rev-vdW-DF2 gives MoPt2-type VPt2 (Immm, No. 71) (-2.25% biaxial strain in the (010) plane, other dimensions held) a density of states N(E) averaged over approximately EF ± 0.2 eV of 0.640 states/eV per atom, an avg. Fermi velocity vF of 5.012 10⁵ m/s, an energy difference ΔE with respect to the unstrained lattice of 28.38 meV atom⁻¹ and a mean in-plane stress σ∥ (positive = tensile) of -14.89 GPa.